Simulation summary

β-Si3N4(0001) with 6.0 NH2 and 6.0 NH per nm², reaction N-H* + TiCp(NMe2)3 → N-Ti(C5H5)(NMe2)2* + HNMe2 (first ligand exchange), 1.50 nm² cell | r²SCAN+rVV10 | newly formed Ti–N bond distance in the final state: 1.99 Å